DFT results

Q: What does r²SCAN give for Ca2Rh4CuAs3 (calcium rhodium copper arsenide) (P-4m2)?
A: The heat of formation is -0.77 eV/atom.

Task: estimate the r2SCAN+rVV10 result for H1 I3 Rb1 (C2/m).
Answer: atomic volume 42.5 Å³ per atom